DFT results

Crystal	Symmetry	Case	Functional	Remark	Result	expt.
cubic Laves phase MgZn2	-	(001) biaxial strain, ε = -3%	DFT (PBEsol)	-	electronic density of states near the Fermi level (within about 0.2 eV) 0.248 states/eV per atom; average in-plane stress (tensile positive) -4.033 GPa	-
TiPdNi2Si4	Pm, monoclinic	-	revPBE	-	electronic density of states near the Fermi level (within about 0.2 eV) 0.558 states/eV per atom	-
FeCoPdNi	Pmmm, orthorhombic	-	r2SCAN meta-GGA	-	electronic density of states near the Fermi level (within about 0.2 eV) 0.450 states/eV per atom; Fermi-surface average of v_F 4.928 10⁵ m/s; spin polarisation near the Fermi level -37.58 %; largest on-site spin moment 3.117 Bohr magnetons	-
WTaSeTe3	P3m1	-	DFT-LDA	-	electronic density of states near the Fermi level (within about 0.2 eV) 0.671 states/eV per atom	-
VTaC2	I41/amd, tetragonal	[100] axis strained uniaxially by -2%	DFT (PBEsol)	-	electronic density of states near the Fermi level (within about 0.2 eV) 0.486 states/eV per atom; E_strained − E_unstrained 9.421 meV per atom; uniaxial tensile stress (negative in compression) -15.40 GPa	-
CSi3	P3m1, trigonal	+1% axial strain along [0001] at fixed cross-section	DFT (PBEsol)	-	electronic density of states near the Fermi level (within about 0.2 eV) 0.254 states/eV per atom; Fermi-surface average of v_F 5.749 10⁵ m/s; E_strained − E_unstrained 1.452 meV per atom; uniaxial tensile stress (negative in compression) 3.008 GPa	-
LaBiTi2O6	R32	-	DFT (PBE)	-	electronic density of states near the Fermi level (within about 0.2 eV) 0.447 states/eV per atom	-
Pb2Ge2Se3Te3	Cm, monoclinic	[010] axis strained uniaxially by +4.5%	DFT-LDA	-	electronic density of states near the Fermi level (within about 0.2 eV) 0.504 states/eV per atom; E_strained − E_unstrained 6.281 meV per atom; uniaxial tensile stress (negative in compression) 1.499 GPa	-
Ru2Ni	C2/m, monoclinic	-	DFT (PBE)	-	electronic density of states near the Fermi level (within about 0.2 eV) 1.184 states/eV per atom	-
Mg2SeSO2	R3m, rhombohedral	-	DFT (PBEsol)	-	electronic density of states near the Fermi level (within about 0.2 eV) 0.240 states/eV per atom	-
TiMoS4	P-6m2, hexagonal	(0001) biaxial strain, ε = -3%	PBE+D3(BJ)	doubtful	electronic density of states near the Fermi level (within about 0.2 eV) 0.164 states/eV per atom	-
AgCu2Sn	Fm-3m, cubic	-	LDA (VWN)	-	electronic density of states near the Fermi level (within about 0.2 eV) 0.227 states/eV per atom; Fermi-surface average of v_F 11.53 10⁵ m/s	-
Zr5CN4	C2/m, monoclinic	(100) biaxial strain, ε = +1.6%	DFT-LDA	-	electronic density of states near the Fermi level (within about 0.2 eV) 0.303 states/eV per atom	-
AuSn2	Fm-3m, cubic	-	WC	-	electronic density of states near the Fermi level (within about 0.2 eV) 0.541 states/eV per atom; Fermi-surface average of v_F 9.543 10⁵ m/s	-
Ti2CSi	R-3m	+0.8% biaxial strain in the (0001) plane	DFT (PBEsol)	-	electronic density of states near the Fermi level (within about 0.2 eV) 0.468 states/eV per atom; Fermi-surface average of v_F 4.086 10⁵ m/s; E_strained − E_unstrained 1.157 meV per atom; average in-plane stress (tensile positive) 2.522 GPa	-
Ir4CoAl3	P3m1	-	r2SCAN meta-GGA	-	electronic density of states near the Fermi level (within about 0.2 eV) 0.503 states/eV per atom; spin polarisation near the Fermi level 7.63 %; largest on-site spin moment 1.332 Bohr magnetons	-
RuCoNiAl	F-43m, cubic	-	PW91	doubtful	electronic density of states near the Fermi level (within about 0.2 eV) 0.988 states/eV per atom; spin polarisation near the Fermi level 13.33 %	-
Cr2PBr2I	Pmm2	+4.5% shear strain between [100] and [001]	rev-vdW-DF2	-	electronic density of states near the Fermi level (within about 0.2 eV) 0.318 states/eV per atom; spin polarisation near the Fermi level 99.92 %; largest on-site spin moment 3.212 Bohr magnetons; E_strained − E_unstrained 1.324 meV per atom; shearing stress (τ) 0.379 GPa	-
TiSnS2Se2	-	two-dimensional structure	r2SCAN meta-GGA	-	electronic density of states near the Fermi level (within about 0.2 eV) 0.147 states/eV per atom	-
hexagonal hafnium diboride	-	-	DFT (PBE)	-	electronic density of states near the Fermi level (within about 0.2 eV) 0.100 states/eV per atom; G_H 242.9 GPa; E_Hill 550.2 GPa; elastic stiffness c11 596.2 GPa; elastic stiffness c12 66.87 GPa; elastic stiffness c13 119.8 GPa	shear modulus = 228 GPa, Young's modulus = 500 GPa (298 K)
Cu2Ag5In3	Pm, monoclinic	+3% equibiaxial strain in (001), other strain components zero	DFT-LDA	-	electronic density of states near the Fermi level (within about 0.2 eV) 0.338 states/eV per atom	-
PdNi3Si4	Pm	+0.75% biaxial strain in the (001) plane	DFT (PBEsol)	-	electronic density of states near the Fermi level (within about 0.2 eV) 0.258 states/eV per atom; E_strained − E_unstrained 1.217 meV per atom; average in-plane stress (tensile positive) 2.208 GPa	-
InHgO	P4/mmm, tetragonal	-	DFT-LDA	-	electronic density of states near the Fermi level (within about 0.2 eV) 0.338 states/eV per atom; Fermi-surface average of v_F 7.790 10⁵ m/s; elastic stiffness c11 123.4 GPa; elastic stiffness c12 104.1 GPa; elastic stiffness c13 60.56 GPa; elastic stiffness c33 99.91 GPa	-
IrCo2RuSi4	Pm, monoclinic	-	DFT (PBE)	-	electronic density of states near the Fermi level (within about 0.2 eV) 0.370 states/eV per atom	-